formula	symmetry	system	functional	result
BrISc	#11	ultrathin sheet, N = 3 layers	mBEEF	work function 3.4 eV
Hf$_5$Sn$_3$	#193	$\mathrm{Nb_{Hf}}$ (8-fold site), 1 of 20 replaced	optB88-vdW	density of states within about 0.4 eV of the Fermi level 0.609 states/eV per atom
TlI3	Pnma	(001) surface, 9.6 Å film	DFT-PBEsol	electron affinity 4.4 eV
AsB$_3$In$_3$P$_5$	#156	$\mathrm{Ge_{In}}$ (site 2 of 3), 1 of 9 replaced	DFT-HSE06	density of states within about 0.4 eV of the Fermi level 0.147 states/eV per atom